Simulation summary

crystal	symmetry	theory	closest Fe–C contact distance [Å]	closest Sc–C contact distance [Å]	closest Sc–Ag contact distance [Å]
Sc₂FeAgC	No. 123	r²SCAN	1.85	2.30	2.96